* low-density amorphous structure of InGaZnO₄ at 4.75 grams per cubic centimetre, Ga atom (bonded to 5 O at 1.85 to 2.02 Å), quenched sample no. 6, free of defects: DFT-r2SCAN (remark: such values missed their lab check; a learned potential made the glass) quadrupole coupling C_Q of ⁷¹Ga -10.4 MHz, field-gradient asymmetry η 0.44